According to r2SCAN, a Zn atom (neighbours O at 1.95, 1.95, 1.97 and 2.06 Å; H at 2.03 Å; nearest metal Zn at 2.92 Å; 2.03 Å from the defect) at interstitial H (charge 0; as H on metal; nearest metals Zn at 2.0 Å, Zn at 2.1 Å, Ga at 2.8 Å, Zn at 2.9 Å and Ga at 3.0 Å) in amorphous In-Ga-Zn oxide (In:Ga:Zn = 2:2:1) (remark: a learned potential made the glass; this form is never the stable one in HSE06) has a s-projected atomic spin population (PAW sphere) of -0.008 electrons, a n_p↑ − n_p↓ within the atomic PAW sphere of -0.005 electrons and a d-projected spin population within the atomic PAW sphere of 0.028 electrons.

At the LAK on r2SCAN geometries level, a Zn atom (neighbours O at 1.96, 1.99, 2.01 and 2.04 Å; nearest metal Zn at 2.69 Å; 4.57 Å from the defect) at an O vacancy (charge +1; the missing O was bonded to 1 Ga and 2 Zn; nearest metals Zn at 1.4 Å, Ga at 1.8 Å, Zn at 3.0 Å, Zn at 3.3 Å and Ga at 3.4 Å) in amorphous oxide of Ga and Zn in the atomic ratio 1:2 (remark: a learned potential made the glass; this form is never the stable one in HSE06) shows a s-projected atomic spin population (PAW sphere) of 0.005 electrons, a n_p↑ − n_p↓ within the atomic PAW sphere of 0.003 electrons and a d-projected spin population within the atomic PAW sphere of 0.000 electrons.

At the HSE06 on r2SCAN geometries level, a Ga atom (neighbours O at 1.82, 1.82 and 1.87 Å; nearest metal Ga at 2.77 Å; 1.57 Å from the defect) with the most spin in its sphere at an O vacancy (charge +1; the missing O was bonded to 2 Ga and 1 Zn; nearest metals Ga at 1.6 Å, Ga at 1.8 Å, Zn at 2.0 Å, Zn at 3.1 Å and Ga at 3.7 Å) in low-density a-InGaZnO4 model with ρ = 5.24 g·cm⁻³ (remark: a learned potential made the glass; this form is never the stable one in HSE06) shows a s-projected atomic spin population (PAW sphere) of 0.050 electrons, a n_p↑ − n_p↓ within the atomic PAW sphere of 0.093 electrons and a d-projected spin population within the atomic PAW sphere of 0.020 electrons.

According to r2SCAN, an H atom (neighbours Ga at 1.64 Å (which has 3 O), Ga at 1.83 Å (4 O); nearest O at 2.60 and 2.64 Å) at an O vacancy holding one H (charge 0; as H on metal; the missing O was bonded to 1 In and 2 Ga; nearest metals Ga at 1.9 Å, Ga at 1.9 Å, Zn at 3.0 Å, Ga at 3.1 Å and Ga at 3.2 Å) in amorphous In-Ga-Zn oxide (In:Ga:Zn = 1:2:1) (remark: a learned potential made the glass; this form is never the stable one in HSE06) has a s-projected atomic spin population (PAW sphere) of 0.002 electrons.

At the HSE06 on r2SCAN geometries level, an H atom (neighbours Zn at 1.75 Å (which has 3 O), In at 1.96 Å (3 O); nearest O at 2.61 and 2.67 Å) at an O vacancy holding one H (charge 0; as H on metal; the missing O was bonded to 2 In and 1 Zn; nearest metals In at 1.8 Å, Zn at 2.0 Å, In at 2.2 Å, In at 3.5 Å and Ga at 3.5 Å) in amorphous In-Ga-Zn oxide (In:Ga:Zn = 4:2:3) (remark: a learned potential made the glass; it may ionize in a larger cell; this form is never the stable one in HSE06) shows a s-projected atomic spin population (PAW sphere) of 0.096 electrons.

At the HSE06 on r2SCAN geometries level, an In atom (neighbours O at 2.06, 2.12 and 2.12 Å; nearest metal In at 3.26 Å; 3.37 Å from the defect) with the most spin in its sphere at an O vacancy holding one H (charge 0; as H on metal; the missing O was bonded to 2 In and 1 Ga; nearest metals Ga at 1.9 Å, In at 2.2 Å, In at 2.3 Å, In at 3.4 Å and In at 3.5 Å) in amorphous oxide of In and Ga in the atomic ratio 2:1 (remark: a learned potential made the glass; this form is never the stable one in HSE06) shows a s-projected atomic spin population (PAW sphere) of 0.194 electrons, a n_p↑ − n_p↓ within the atomic PAW sphere of 0.090 electrons and a d-projected spin population within the atomic PAW sphere of 0.007 electrons.

At the HSE06 on r2SCAN geometries level, a Zn atom (neighbours O at 1.98, 2.01 and 2.09 Å; nearest metal Zn at 2.73 Å; 1.57 Å from the defect) with the most spin in its sphere at an O vacancy (charge +1; the missing O was bonded to 1 Ga and 2 Zn; nearest metals Zn at 1.6 Å, Zn at 2.0 Å, Ga at 2.8 Å, Ga at 3.2 Å and Ga at 3.4 Å) in amorphous oxide of Ga and Zn in the atomic ratio 1:1 (remark: a learned potential made the glass; this form is never the stable one in HSE06) shows a s-projected atomic spin population (PAW sphere) of 0.142 electrons, a n_p↑ − n_p↓ within the atomic PAW sphere of 0.073 electrons and a d-projected spin population within the atomic PAW sphere of -0.005 electrons.

According to r2SCAN, a Ga atom (neighbours O at 1.84, 1.86, 1.87 and 1.89 Å; nearest metal Ga at 3.08 Å; 4.4 Å from the defect) at an O vacancy (charge +1; the missing O was bonded to 1 In and 2 Ga; nearest metals Ga at 1.6 Å, Ga at 1.7 Å, In at 2.6 Å, Ga at 3.3 Å and In at 3.7 Å) in amorphous oxide of In and Ga in the atomic ratio 1:5 (remark: a learned potential made the glass; this form is never the stable one in HSE06) has a s-projected atomic spin population (PAW sphere) of 0.005 electrons, a n_p↑ − n_p↓ within the atomic PAW sphere of 0.005 electrons and a d-projected spin population within the atomic PAW sphere of 0.001 electrons.